First-principles data

Within r²SCAN with spin–orbit coupling, ZrGeTe3Se (Cmc21) (remark: The undoped crystal's own electrons and holes change the coefficient by 10 μV/K or more up to 10¹⁸ per cm³ at 600 K and up to 10¹⁹ at 900 K, and the second set's often at heavier doping and lower temperature too. Those values hang on the gap, and on giving electrons and holes the same relaxation time. r2SCAN usually makes a gap too narrow. HSE06 gives these bands a gap of 0.84 eV) is found to have an undoped a-axis Seebeck coefficient at 300 K of -302 uV/K, an undoped a-axis Seebeck coefficient at 600 K of -167 uV/K, an undoped a-axis Seebeck coefficient at 900 K of -69 uV/K, an intrinsic Seebeck coefficient along the b axis at 300 K of 161 uV/K, an intrinsic Seebeck coefficient along the b axis at 600 K of 95 uV/K and an intrinsic Seebeck coefficient along the b axis at 900 K of 70 uV/K.

tetragonal NbO2 (No. 88) was studied in r2SCAN, where its phonon cutoff frequency equals 768 1/cm, its mean phonon frequency equals 366 1/cm, its Debye temperature from the first moment of the phonon density of states equals 702 K, its largest phonon band gap equals 76 1/cm, its phonon zero-point energy EZP equals 68.1 meV atom⁻¹ and its specific heat cv at 298 K equals 0.456 J/(g K). Measurements on NbO2 (tetragonal, I41/a) find a Debye temperature of 597.1 K (298 K, from elastic constants, Hill average from single-crystal constants, ultrasonic pulse).

Within r2SCAN, the Zr 3d core level of cubic perovskite PbZrO3 (reference: zirconium, in space group 194) is found to have a core-level-to-VBM binding energy difference of 178.87 eV, a chemical shift of the core level of 0.07 eV, an initial-state shift of -2.02 eV and a BE shift due to core-hole screening of 2.09 eV.

Conduction electrons in cubic BaPtAs was studied in HSE06 with spin–orbit coupling, where its thermoelectric power at 600 K and a carrier density of 1e+18 cm⁻³ equals 13 uV/K, its thermoelectric power at 600 K and a carrier density of 1e+19 cm⁻³ equals 13 uV/K, its thermoelectric power at 600 K and a carrier density of 1e+20 cm⁻³ equals 8 uV/K and its thermoelectric power at 600 K and a carrier density of 1e+21 cm⁻³ equals -38 uV/K.